Q: What does DD-PBE0 on HSE06 geometries give for Rh on Ga's site in wurtzite GaN (P63mc) (charge 0, spin 1, about C3v symmetry, nucleus: Ga with 4 N at 1.94 to 1.96 Å, 3.22 Å from the atom with the most spin, mean of 3 alike) (remark: the isotropic part lacks core polarization)?
A: The Fermi contact term for ⁶⁹Ga is 18.3 MHz and the b(⁶⁹Ga) (axial hf term, A∥ = a + 2b) is 1.36 MHz.

Q: What does DD-PBE0 on HSE06 geometries give for the (Al_Ga + Be_Ga) complex in monoclinic Ga₂O₃ (charge 0, spin 1/2, on the Ga site with 4 O at a mean 1.84 Å and the Ga site with 6 O at a mean 2.00 Å, about C1 symmetry, nucleus: Ga with 6 O at 1.94 to 2.09 Å, 4.2 Å from the atom with the most spin) (remark: the isotropic part lacks core polarization)?
A: The Fermi contact term for ⁶⁹Ga is -3.03 MHz and the b(⁶⁹Ga) (axial hf term, A∥ = a + 2b) is 0.23 MHz.

Task: estimate the r²SCAN on HSE06 geometries result for vanadium replacing Ga in gallium arsenide (GaAs) (charge -1, spin 3/2, about C3v symmetry, nucleus: Ga with 4 As at 2.42 to 2.46 Å, 3.93 Å from the atom with the most spin, mean of 3 alike) (remark: rough, as it's sensitive to the k-mesh; the isotropic part lacks core polarization; in a test radical the isotropic part was over 25% off the all-electron value).
Answer: Fermi contact term for ⁶⁹Ga 14.6 MHz and b(⁶⁹Ga) (axial hf term, A∥ = a + 2b) 0.40 MHz

Task: estimate the PBEsol on HSE06 geometries result for the (Mg_Ga + V_P) complex in gallium phosphide (GaP) (charge +1, spin 1/2, about C3v symmetry, nucleus: Ga with 3 P at 2.32 Å, with the most spin, mean of 3 alike) (remark: this charge is never the stable one; the isotropic part lacks core polarization).
Answer: Fermi contact term for ⁶⁹Ga 44.7 MHz and b(⁶⁹Ga) (axial hf term, A∥ = a + 2b) 30.1 MHz